WSSe, two-dimensional (2D) nanosheet, both in-plane lattice constants changed by -0.5%
functional: GFN1-xTB (tight binding)
energy relative to the unstrained structure: 0.620 meV/atom
average in-plane stress σ$_{2D}$ (+ tensile, − compressive): -0.662 N/m

AgCuAl2 (P4mm), -3% uniaxial strain along [100]
functional: PET-OMat-S (machine-learned potential)
energy relative to the unstrained structure: 4.637 meV/atom
uniaxial stress σ (positive in tension): -3.510 GPa

KLaIrO$_4$ (I4mm)
functional: BLYP
computed bandgap: 0.00 eV

TiSn$_2$S$_5$Se (P3m1), [0001] axis strained uniaxially by +1.5%
functional: PBE+D3(BJ)
average lateral strain: -0.119 %

SnSi$_5$C$_4$Ge$_2$ (Cm), under biaxial strain of +2.25% in the (010) plane
functional: GGA-PBEsol
mean atomic volume: 14.7 A^3/atom

MoAg (R$\bar{3}$m)
functional: EAM (force field)
lowest Γ-point phonon frequency excluding acoustic modes (imaginary reported as negative): 78.03 cm-1

MgPtAgGa (F-43m), at 8 GPa
functional: GGA-PBE
computed bandgap: 0.00 eV

MgZn3O4 (Pm)
functional: PBEsol+D3(BJ)
remark: doubtful: it includes the strain energy of another functional's geometry
relative energy vs. Pc ordering: 0.139 meV/atom